Simulation summary

CsMgAgO2 in Cmme, No. 67
functional: DFT-r2SCAN
direction-averaged optical dielectric constant: 3.807
n_∞ (orientational average): 1.951